Computed values

| Crystal | Symmetry | Method | Remark | Result |
|---|---|---|---|---|
| TaW₂B₄ | #71 | PET-MAD-S 1.6 (machine-learned potential) | - | lowest optical phonon frequency at Γ (imaginary shown as negative) 123.8 cm-1 |
| Co4Pt5Cu | P4/mmm | MACE-MPA-0 (machine-learned potential) | - | lowest optical phonon frequency at Γ (imaginary shown as negative) 44.42 cm-1 |
| FeRuGa | #1 | MACE-MPA-0 (machine-learned potential) | - | bulk elastic modulus 169 GPa |
| NaAlS₂ | #166 | HSE06 | doubtful | directionally averaged hole effective mass (harmonic mean) 0.726 m_0 |